Simulation summary

DFT (PBEsol) run on ordered Cd0.2Hg0.8Se0.6Te0.4 [Cm], Vac(Hg)⁰ (site 1 of 4), 30-atom supercell finished: calculated highest occupied to lowest unoccupied eigenvalue gap = 0.000 eV
HSEsol run on Sr3HfFe2O9 [P-3m1] finished: calculated highest occupied to lowest unoccupied eigenvalue gap = 0.000 eV, maximum atom-resolved spin moment = 3.609 μB
SOGGA run on Sr2Cu2HfSe5 [C2/m] finished: calculated highest occupied to lowest unoccupied eigenvalue gap = 0.056 eV
optB88-vdW run on ordered In0.75Al0.25As0.75Sb0.25 [Pmm2] finished: calculated highest occupied to lowest unoccupied eigenvalue gap = 0.000 eV
r2SCAN meta-GGA run on ZrPdSi [Pnma], Ge(Si), 1 out of 8 finished: calculated highest occupied to lowest unoccupied eigenvalue gap = 0.000 eV
HSE06 hybrid DFT run on Pb4S2SeTe [C2], neutral Pb-on-Te antisite, 32-atom cell finished: calculated highest occupied to lowest unoccupied eigenvalue gap = 0.000 eV
rev-vdW-DF2 run on stannite Cu2HgGeTe4 [I-42m] finished: calculated highest occupied to lowest unoccupied eigenvalue gap = 0.000 eV
CAM-B3LYP run on CaBiS2Br [C2/m], As(S) (4-fold site), 1 out of 12 finished: calculated highest occupied to lowest unoccupied eigenvalue gap = 4.127 eV, net magnetic moment of the simulation cell (spin only) = 1 μB, maximum atom-resolved spin moment = 0.572 μB
HISS run on NbAs2 [C2/m] finished: calculated highest occupied to lowest unoccupied eigenvalue gap = 0.000 eV
DD-r²SCANH run on Ca5Ge3O11 [P-1], Bi(Ge) (site 3 of 3), 1 out of 6 finished: calculated highest occupied to lowest unoccupied eigenvalue gap = 3.636 eV, net magnetic moment of the simulation cell (spin only) = 1 μB, maximum atom-resolved spin moment = 0.384 μB
HSE06 hybrid DFT run on Al5NAs3Sb [P1] finished: calculated highest occupied to lowest unoccupied eigenvalue gap = 0.000 eV, calculated maximum gap around the Fermi energy = 0.228 eV
HSE06+D3(BJ) run on KN2O2SF5 [P21/m], Cl(O) (2-fold site), 1 out of 8 finished: calculated highest occupied to lowest unoccupied eigenvalue gap = 2.360 eV, net magnetic moment of the simulation cell (spin only) = 1 μB, maximum atom-resolved spin moment = 0.281 μB
GFN1-xTB (tight binding) run on Si6Ge5Sn [P-4m2], Sb(Ge) (site 3 of 3), 1 out of 20 finished: calculated highest occupied to lowest unoccupied eigenvalue gap = 0.000 eV
GW (G0W0@PBEsol) run on SnZrCl6 [R-3], neutral Sn vacancy, 32-atom cell finished: calculated highest occupied to lowest unoccupied eigenvalue gap = 2.120 eV
M08-HX run on SrMg3SnN4 [Cm], Vac(Mg)⁰ (site 3 of 3), 27-atom supercell finished: calculated highest occupied to lowest unoccupied eigenvalue gap = 1.760 eV, net magnetic moment of the simulation cell (spin only) = 2 μB, maximum atom-resolved spin moment = 0.502 μB
HSE06 hybrid DFT run on In4NP3 [Amm2], Vac(In)⁰ (next to 4 P), 32-atom supercell finished: calculated highest occupied to lowest unoccupied eigenvalue gap = 0.000 eV
r2SCAN meta-GGA run on Sn5Si7 [Pmm2], Vac(Si)⁰ (site 4 of 7), 24-atom supercell finished: calculated highest occupied to lowest unoccupied eigenvalue gap = 0.000 eV
HSE06 hybrid DFT run on Zn2SnSe4 [I-42m], In(Sn), 1 out of 5 (remark: doubtful: the run may have ended in a false, metastable or unconverged electronic or spin state) finished: calculated highest occupied to lowest unoccupied eigenvalue gap = 0.000 eV
DFT (PBEsol) run on In3Al2N3P2 [Cm], Vac(In)⁰ (site 3 of 3), 30-atom supercell (remark: doubtful: the moment doesn't fit the electron count, so bands are partly filled on this k-mesh) finished: calculated highest occupied to lowest unoccupied eigenvalue gap = 0.000 eV
DD-RSH-CAM run on Mg2CdZn5O8 [P3m1], neutral Zn vacancy (site 2 of 5), 64-atom cell finished: calculated highest occupied to lowest unoccupied eigenvalue gap = 1.554 eV, net magnetic moment of the simulation cell (spin only) = 2 μB, maximum atom-resolved spin moment = 0.647 μB
r²SCANh run on Mg6Cd15Sb2Te19 [Cm], short dopant–dopant distance finished: calculated highest occupied to lowest unoccupied eigenvalue gap = 1.404 eV
r²SCAN+D3(BJ) run on ordered HfS0.25Se0.25Te1.5 [Pm], In(Hf) (site 2 of 4), 25% In-doped finished: calculated highest occupied to lowest unoccupied eigenvalue gap = 0.000 eV
HSE06 hybrid DFT run on chalcopyrite CuBSe2 [I-42d], P(Cu), 1 out of 8 finished: calculated highest occupied to lowest unoccupied eigenvalue gap = 1.633 eV
HSEsol run on Ga8P5Sb3 [R3] finished: calculated highest occupied to lowest unoccupied eigenvalue gap = 0.190 eV